Simulation summary

Q: What does MS2 give for potassium lanthanum selenide (KLaSe₂) in No. 166?
A: The conduction-band effective mass is 0.64 m0.

Q: What does GFN1-xTB (tight binding) give for beryllium copper bromide (BeCu₂Br₄) in No. 121?
A: The conduction-band effective mass is 0.30 m0.

Task: estimate the GGA-PBEsol result for Zn₅S₂SeTe₂ in No. 119.
Answer: conduction-band effective mass 0.11 m0

Task: estimate the r²SCAN result for scandium indium yttrium nitride (Sc₂In₂YN₅) in No. 160.
Answer: conduction-band effective mass 0.58 m0

Q: What does r²SCAN give for Sc2Te3 in R-3c (remark: doubtful)?
A: The conduction-band effective mass is 0.75 m0.

Q: What does PBEsol+D3(BJ) give for Cs3RbSe2 in P-4m2?
A: The conduction-band effective mass is 0.32 m0.

Task: estimate the AM05 result for vanadium cobalt silicide (VCoSi) in No. 216.
Answer: conduction-band effective mass 0.34 m0

Task: estimate the PBEsol+D3(BJ) result for cesium strontium bismuth bromide (CsSrBiBr₆) in No. 149.
Answer: conduction-band effective mass 1.10 m0